formula	method	remark	distance to the nearest Ti atom (at its lowest site) [Å]	height above the clean surface's outermost atom (at its lowest site) [Å]	magnitude of its Hirshfeld spin moment (at its lowest site) [μB]
single Co adatom on the Al(111) surface alloy with 25 at.% Ti in the outermost layer	r2SCAN+rVV10	the adatom is metastable, as it's lower once it enters or rearranges the surface; functionals disagree on its spin; the added element's arrangement is assumed	2.17	1.44	1.55